DFT results

Formula & Symmetry & Functional & Hole effective mass m$_h$* harmonically averaged over directions [mₑ] \\
\hline
In$_3$Al$_2$P$_2$As$_3$ & R3m & DFT-PBEsol & 0.126 \\